Simulation summary

compound & space group & case & method & remark & result \\
\hline
hexagonal GeSe & No. 186 & - & r2SCAN & doubtful: it includes the strain energy of another functional's geometry & energy relative to the rocksalt structure 119.4 meV/atom \\
B20 MnSi & - & (001) in-plane biaxial strain of +0.5% & MACE-MPA-0 (machine-learned potential) & - & energy relative to the unstrained cell 0.697 meV/atom; mean in-plane stress, positive in tension 1.882 GPa \\
rhombohedral Ca2SrP2O8 & No. 166 & - & PBEsol+D3(BJ) & - & electron effective mass 1.12 electron masses \\
tetragonal HfVN2 & No. 123 & - & PBE & doubtful & lowest optical phonon at the zone centre (negative if imaginary) 135.8 cm⁻¹ \\
rhombohedral NbNi & No. 166 & - & PBEsol & - & density of states within about 0.2 eV of the Fermi level 1.018 states/eV per atom; mean Fermi velocity 4.321 10⁵ m/s \\
monoclinic Li2V3NbO8 & No. 9 & - & PBE+U & - & formation energy -2.66 eV per atom \\
GaIn2As3 & Cmcm & at 4 GPa & PBEsol & - & density of states within about 0.4 eV of the Fermi level 0.434 states/eV per atom \\
monoclinic Fe2CoNi & No. 10 & - & PBE & - & magnetic moment 1.80 μB per atom \\
orthorhombic Ti4VN5 & No. 71 & - & vdW-DF2 & - & density of states within about 0.2 eV of the Fermi level 0.609 states/eV per atom \\
tetragonal BaMnCoAs2 & No. 119 & - & PBE & doubtful & lattice constant a 3.978 Å; lattice constant c 13.15 Å; density 6.399 g/cm³; mean distance to the nearest neighbour 2.606 Å \\
trigonal AsSbNP & No. 156 & - & PBE+D3(BJ) & - & formation energy 0.63 eV per atom \\
hexagonal ZrMoN2 & No. 187 & (10-10) in-plane biaxial strain of -1% & PBEsol & - & volume 10.6 Å³ per atom \\
tetragonal Sr2ZrSnO6 & No. 83 & - & AM05 & - & electron effective mass 0.44 electron masses \\
Cs2SnGeBr6 & P4/m & - & MACE-MPA-0 (machine-learned potential) & - & elastic constant C44 8.10 GPa; Poisson's ratio (Hill average) 0.271; longitudinal speed of sound in a polycrystal 2.961 km/s; transverse speed of sound in a polycrystal 1.659 km/s; elastic Debye temperature 163.3 K \\
cubic NiCu3 & No. 225 & - & PET-OMat-S (machine-learned potential) & - & formation energy 0.04 eV per atom \\
rhombohedral Y2Sc2InN5 & No. 160 & (0001) in-plane biaxial strain of +0.5% & PET-OMat-S+D3(BJ) (machine-learned potential) & - & volume 12.8 Å³ per atom \\
monoclinic Ta3VO10 & No. 6 & - & PBE & - & volume 13.7 Å³ per atom \\
YSeH & P-6m2 & +1% biaxial strain in the (0001) plane & PBE & - & electron effective mass 0.27 electron masses \\
Li2Fe2B2O7 & P-31c & - & PBE+U & - & magnetic moment 0.00 μB per atom \\
Co3GeSi2 & Cmmm & - & LDA & - & density of states within about 0.2 eV of the Fermi level 0.958 states/eV per atom; spin polarisation near the Fermi level -33.00 %; largest spin moment on one atom 0.357 μB \\
monoclinic CrMnB8 & No. 12 & - & r2SCAN & - & density of states within about 0.2 eV of the Fermi level 0.095 states/eV per atom; spin polarisation near the Fermi level 6.83 %; largest spin moment on one atom 0.771 μB \\
dolomite-type SrB2SnO6 & R-3 & - & GW (G0W0 from PBE) & - & calculated smallest direct gap 6.790 eV \\
trigonal In3GaSe4 & No. 156 & - & PBE+D3(BJ) & - & formation energy -0.48 eV per atom \\
monoclinic Ga6P2AsSb3 & No. 6 & (001) in-plane biaxial strain of -2.4% & PBEsol & - & energy relative to the unstrained cell 13.16 meV/atom; mean in-plane stress, positive in tension -3.631 GPa \\